DFT results

Task: estimate the r²SCAN+rVV10 result for Cs$_2$SnSeS$_2$ (C2/m, No. 12).
Answer: C46 0.1 GPa

Q: What does r²SCAN+rVV10 give for MnSnSe$_3$ (P2$_1$/m, No. 11)?
A: The C46 is -3.3 GPa.